{"compound": "AsMgPSn", "space_group": "I212121, No. 24", "system": "holes", "method": "HSE06 with spin–orbit coupling", "thermopower S with 1e+18 carriers/cm³ at 300 K [μV K⁻¹]": 487, "thermopower S with 1e+19 carriers/cm³ at 300 K [μV K⁻¹]": 298, "thermopower S with 1e+20 carriers/cm³ at 300 K [μV K⁻¹]": 141, "thermopower S with 1e+21 carriers/cm³ at 300 K [μV K⁻¹]": 56}
{"compound": "ordered Cd0.2Zn0.8S", "space_group": "P3m1, No. 156", "method": "r²SCAN", "Kurtz–Perry effective second-harmonic generation coefficient d_KP [pm/V]": 6.13, "d_max for E(2ω) ∥ E(ω) [pm/V]": 12.7, "Miller's delta [pm/V]": 0.071}
{"compound": "ordered InAs0.75P0.25", "space_group": "P-43m, No. 215", "method": "r²SCAN", "Fröhlich effective mass for holes [m_e]": 0.39, "electron effective mass in the Fröhlich model [m_e]": 0.027}
{"compound": "BaCa2Ti2O7", "space_group": "I4/mmm", "method": "HSE06", "ion-clamped dielectric constant": 4.56, "real part of the refractive index": 2.14, "birefringence": 0.010, "reflectance in the transparent region below the gap": 0.131, "electronic polarizability [Å³ per formula unit]": 19.6}